Calculated properties

Task: estimate the r2SCAN on r2SCAN+rVV10 geometries result for the reaction Ge-Se + NH3 → Ge-NH2 + H-Se of one molecule with one Ge-Se bond in glassy GeSe (at one 2.43 Å bond picked for a low transition state, with the attacked Ge bonded to 2 Se and 2 Ge, and the leaving Se to 2 Ge at an angle of 94° to the bond) (remark: the same calculation in r2SCAN+rVV10 missed its lab check on reaction energies; a learned potential made the glass; other bonds change too).
Answer: reaction energy ΔE referenced to the isolated molecule and the bare glass, negative if favorable 0.68 eV

Task: estimate the RPBE//rev-vdW-DF2 result for the reaction Al(CH3)3* + MoF5* → Al(CH3)3F* + MoF4* on Mo(110) (remark: this method puts whole depositions too far uphill).
Answer: reaction energy for separately adsorbed reactants and products -0.47 eV

Q: What does optB88-vdW//rev-vdW-DF2 give for adsorbed MoCl4 + adsorbed Si → adsorbed MoCl3 + adsorbed SiCl on Si-terminated Mo5Si3(110) (remark: this method puts whole depositions too far uphill; a bond is so stretched that an adsorbate may be little more than its pieces)?
A: The reaction energy for separately adsorbed reactants and products is -1.30 eV.

Q: What does HSE06-D3(BJ)//r2SCAN+rVV10 give for the reaction Si-H* + SiH2(NEt2)2 → Si-SiH2(NEt2)* + HNEt2 (ligand exchange on a hydrogen-ended surface) on hydrogen-terminated (100) surface of Si0.5Ge0.5 (2×1 reconstruction, one H per dimer atom) (1.22 nm² cell) (remark: not checked against measurements; one random arrangement of the alloy; the by-product is still bonded)?
A: The E(adsorbed products) − E(separated reactants), before desorption is -0.28 eV and the desorption energy of the gas-phase product is 0.09 eV.

Q: What does rev-vdW-DF2 give for the reaction BH3* + Cl* → BH2* + HCl* on Ir(111) precovered with 7.8 Cl per nm² (1.03 nm² cell) (remark: not checked against measurements; the layer rearranges into a higher form than its reference, and a lower one may exist; an adsorbed state may be short-lived; the search may have missed a lower arrangement of the layer)?
A: The reaction energy for separately adsorbed reactants and products is 0.12 eV.

Task: estimate the optB88-vdW//rev-vdW-DF2 result for the reaction Ni(CH2CHCH2)(Cp)* → Ni(Cp)* + CH2CHCH2* on Al-terminated NiAl(100) (remark: this method puts whole depositions too far uphill).
Answer: reaction energy for separately adsorbed reactants and products -1.28 eV

Q: What does r2SCAN+rVV10 give for the reaction I* + H* → HI(g) (recombinative desorption) at neighbouring atoms of two dimers in one row (Ge-I and Ge-H) on clean Ge(001)-(2×1) apart from the reaction site (2.56 nm² cell) (remark: not checked against measurements)?
A: The net reaction energy to the desorbed, separated products is 2.11 eV.

Q: What does RPBE//rev-vdW-DF2 give for H atom transfer from adsorbed AlHI to the Al-terminated Ni2Al3(10-11) surface, leaving AlI* (remark: this method puts whole depositions too far uphill)?
A: The reaction energy for separately adsorbed reactants and products is -0.30 eV.

Q: What does rev-vdW-DF2 give for the reaction SiH3CH3* → SiH2CH3* + H* on Ni/Si-terminated NiSi(010) (axes b < a < c) (remark: not checked against measurements; a bond is so stretched that an adsorbate may be little more than its pieces)?
A: The reaction energy for separately adsorbed reactants and products is -0.72 eV.

Q: What does r2SCAN+rVV10//rev-vdW-DF2 give for HCOOH* decomposition to COOH* and H* on the (0001) face of ruthenium carrying 2.5 acetylacetonate groups per square nanometer (1.59 nm² cell, acac: acetylacetonate) (remark: not checked against measurements)?
A: The reaction energy for separately adsorbed reactants and products is -0.80 eV.

Q: What does rev-vdW-DF2 give for the reaction CCHCHCHC* → CCHCHCC* + H* on Al/Ir-terminated IrAl(110) precovered with 15.6 Al per nm² (1.02 nm² cell) (remark: not checked against measurements; the surface itself rearranges)?
A: The reaction energy for separately adsorbed reactants and products is 0.75 eV.

Q: What does optB88-vdW//rev-vdW-DF2 give for the reaction Sc(CH3NCH2)* → Sc* + CH3NCH2* on Sc/Si-terminated ScSi(010) (axes c < a < b) (remark: this method puts whole depositions too far uphill)?
A: The reaction energy for separately adsorbed reactants and products is 1.57 eV.